{"formula": "amorphous InGaZnO₄ (quenching rate = 3 K/ps) with one O atom replaced by Cl", "case": "where the removed O had bonds to Zn (2.02 and 2.10 Å) and In (2.07 and 2.12 Å)", "xc": "HSE", "remark": "a learned potential made the glass; not checked against measurements; one site in one model; the ion has left its site, so it's more like an interstitial near a neutral vacancy; includes a lasting rearrangement of the glass", "transition level (+1/-1) below Ec [eV]": -0.75}